According to r2SCAN, Zr$_{3}$B$_{4}$ (space group No. 71) has an electronic density of states near the Fermi level (within about 0.2 eV) of 0.441 states/eV per atom.
At the PBEsol level, Ag2GeSiTe4 (space group Fmm2) (+2% uniaxial strain along [001], other dimensions held) shows an electronic density of states near the Fermi level (within about 0.2 eV) of 0.066 states/eV per atom, an energy difference ΔE with respect to the unstrained lattice of 1.401 meV/atom and a stress along the uniaxial loading direction (positive for tension) of 0.793 GPa.
According to WC, TiPdNi$_{4}$ (space group No. 216) (+2.4% uniaxial strain along [001]) has an electronic density of states near the Fermi level (within about 0.2 eV) of 1.090 states/eV per atom.
At the PBEsol level, USbAs (space group No. 129) shows an electronic density of states near the Fermi level (within about 0.2 eV) of 2.292 states/eV per atom, an electron spin polarization in an energy window around E$_{F}$ of 79.01 % and a highest spin moment of any atom of 1.354 μ_B.